DFT results

[optB86b-vdW] PtSe2 bilayer with antiparallel layers shifting laterally from AbC AcB to AbC BaC stacking order, under a normal load of 4 GPa, stacking sequence read from the bottom, uppercase = anion (remark: not checked against measurements; sensitive to the choice of valence shells): potential energy barrier for sliding one layer over the other = 67.45 meV per unit cell, lateral sliding barrier divided by the in-plane cell area = 5.659 meV/Å², critical shear stress for interlayer sliding = 1315 MPa
[transition-state theory on r2SCAN-D4//ωB97M-V] gas-phase reaction BiI3 + H2O → BiI2(OH) + HI (remark: not checked against measurements; the saddle lies below the separated products; the barrier from the reactants' complex may be much higher): log10 of the pseudo-first-order rate constant in s⁻¹ at 100 Pa of co-reactant and 200 °C = -4.2, log10 of the pseudo-first-order rate constant in s⁻¹ at 100 Pa of co-reactant and 300 °C = -2.9, log10 of the pseudo-first-order rate constant in s⁻¹ at 100 Pa of co-reactant and 400 °C = -2.0
[r²SCAN] Sb_Si substitutional defect at the coincidence-site interface of tetragonal-phase WSi2(110) and Ta-terminated WC-structured TaN(0001), A = 0.71 nm² per solute, coincidence lattice of 4:9 surface meshes, azimuthal rotation 0.2°, TaN strained by 3.1% and 2.3% (remark: this method missed its lab check; an idealized interface, with no sites tried inside the TaN; the host has moments that may be an artifact; the conductor would break within itself first): Rice-Wang change in work of separation per solute atom, solute on the WSi2 fracture surface (negative if embrittling) = -2.54 eV, shift in the work of separation per unit interface area due to segregation, for cleavage leaving the solute on WSi2 = -0.57 J/m2
[PBEsol on HSE06 geometries] diamond cubic elemental silicon in No. 227, silicon–boron defect pair (Si_i–B_Si), charge 0, spin 1/2, about Cs symmetry, nucleus: Si with 4 Si at 2.32 to 2.35 Å, 6.67 Å from the atom with the most spin (remark: this charge is never the stable one): site spin magnetisation (Voronoi-cell integration) = 0.018 electrons